Simulation summary

Formula; Space group; System; Method; Calculated bandgap energy [eV]
KMnO4; -; (001) slab, thickness ≈ 11 Å, S substituted for the outermost O; r2SCAN; 0.82
V4Mo2MnFe; Pmm2; -; HSE12; 0.00
tetragonal Y3Cu2Al(110) surface; P4/mmm, No. 123; 9.7 Å thick film; HSE06; 0.00
hexagonal Ca2MgRh3(10-10) surface; P63/mmc, No. 194; 14.2 Å thick film; HSE06; 0.00